PET-OMAD-S (machine-learned potential) gives a neutral Sn vacancy (site 4 of 4) in Sn5Ge7 (P2) (24-atom cell, Sn-rich) a defect formation energy of 2.28 eV.
DFT-r2SCAN gives a Mg-on-Zn substitution (Mg_Zn) in Co3ZnC (R-3m) (substituted fraction x = 1/7) (remark: doubtful: the cells may be in different spin or electronic states, so their differences needn't come from the stated change) a substitution energy of -0.34 eV.
DFT-PBEsol gives the (010) surface of Ca4AuAgN2 (Amm2) (7.0 Å film) a surface energy of 1.14 J/m².
DFT-PBEsol predicts that a neutral Mg-on-Nb antisite (Mg_Nb) in Mg2NbIr (F-43m) (64 atoms per supercell, pure elements as reference) has a defect formation energy of 0.68 eV.
DFT-r2SCAN predicts that Al5PSb2As2 (P1) has a lattice constant a of 4.122 Å, a lattice constant b of 5.834 Å and a lattice constant c of 10.91 Å.
DFT-r2SCAN predicts that Ti7Al6 (R-3m) has a density of states within about 0.4 eV of the Fermi level of 0.762 states/eV per atom.
DFT-r2SCAN gives MgLaAu2Zn2(10-10) surface (P-3m1) (slab thickness = 7.8 Å) a surface energy of 1.15 J/m².
vdW-DF3-opt1 gives LaYCu2S2Te2 (Pc) a mean electron mass of 0.35 electron masses.
vdW-DF2 gives the (110) surface of TiFeIrGa (F-43m) (6.3 Å film) a net moment of 0.28 μB per atom.
DFT-PBEsol predicts that a S-on-Te substitution (S_Te) (site 1 of 3) in Hf5Te8 (C2/m) (substituted fraction x = 1/16) has a density of states within about 0.4 eV of the Fermi level of 0.447 states/eV per atom.
TM gives a Ta-on-Nb substitution (Ta_Nb) in Heusler NbNi2Ga (substituted fraction x = 1/8) (remark: doubtful: it includes the strain energy of another functional's geometry) a substitution energy of 0.00 eV.
DFT-PBEsol gives VNiSi(100) surface (Pnma) (slab thickness = 5.9 Å) a calculated band gap of 0.00 eV.